Computed values

[MACE-MPA-0 (machine-learned potential)] Sc3PO2 (C2/c, No. 15): lowest optical phonon at the zone centre (negative if imaginary) = 104.0 cm⁻¹
[PET-OMat-S (machine-learned potential)] Ni2CuAl (Pmmn, No. 59): lowest optical phonon at the zone centre (negative if imaginary) = 102.8 cm⁻¹
[SevenNet-l3i5 (machine-learned potential)] HfPd2NiGe2 (P-4m2, No. 115): lowest optical phonon at the zone centre (negative if imaginary) = 36.79 cm⁻¹
[PET-MAD-S 1.6 (machine-learned potential)] CaPt2AlSi (P4/nmm, No. 129): lowest optical phonon at the zone centre (negative if imaginary) = 53.74 cm⁻¹